With DFT (r2SCAN), we obtain for phosphorus at the Σ5 (310)[001] symmetric tilt grain boundary in bcc molybdenum (one Mo atom replaced by solute per 0.78 nm² of GB, 2.1 Å from the boundary plane) (remark: this method missed its lab check) an energy change on moving the solute from a substitutional site in bulk Mo to the segregation site of -0.52 eV.